Simulation summary

RbN₃ (R3̄m) was studied in r2SCAN, where its volume equals 23.5 Å³/atom.

Within vdW-DF-cx, IrV₃Zr₂ (R3̄m) is found to have a volume of 16.2 Å³/atom.

CsCl-type AlPd was studied in r2SCAN, where its volume equals 14.2 Å³/atom.

Within PBEsol, ScO₂ (P1̄) (uniaxial [001] strain of +3%) is found to have a volume of 10.9 Å³/atom.